With PBE, we obtain for Co₇Mo₄V₂ (No. 166) an atomic volume of 12.4 Å^3/atom.
Calculations on NiAs-type MoN (P63/mmc) (at 10 GPa) with PBE yield a change in cell volume of -2.678 %.
Calculations on Cl₃I₃InSb (No. 143) with PBE+D3(BJ) (remark: doubtful) yield a directional harmonic mean hole mass ⟨1/mh*⟩⁻¹ of 3.989 m0.
Calculations on In2PSb (R3m) (at 3 GPa) with PBEsol yield an atomic volume of 28.1 Å^3/atom.
With AM05, we obtain for La2PdO4 (I4/mmm) (on the lattice of La2CuO4) a DOS near EF (about ±0.2 eV) of 0.219 states/eV per atom.
With rev-vdW-DF2, we obtain for SnPtS4 (P2/m) (on the lattice of TiPtS4) a computed Eg (direct) of 1.321 eV.
With B3LYP, we obtain for Cd2Zn2S3Se (Pmm2) a computed band gap Eg of 2.67 eV.
With r2SCAN, we obtain for AlIn₃Sb₄ (No. 8) (+2% (010) biaxial strain) a lattice constant a of 30.52 Å, a unit-cell parameter b of 4.521 Å, a lattice parameter c of 8.060 Å, a calculated density of 5.146 g/cm3, a mean distance to the closest neighbouring atom of 2.784 Å and a shortest Sb–neighbor distance in the first coordination shell of 2.721 Å.
With PBEsol, we obtain for TaSi2CGe2 (P3m1) a DOS near EF (about ±0.2 eV) of 0.476 states/eV per atom.
With PBEsol, we obtain for SnPbSi (P3m1) (on the lattice of SnGeSi) a mean distance to the closest neighbouring atom of 2.533 Å and a mean bond length between the Pb site and its 4 nearest neighbours of 2.729 Å.
With LDA+SOC, we obtain for a two-dimensional crystal of Se₃TeW₂ (in-plane εxx = εyy = -2%) a computed band gap Eg of 1.10 eV.
Calculations on Si₂TiV (No. 65) with PBEsol yield a formation enthalpy of -0.48 eV atom⁻¹.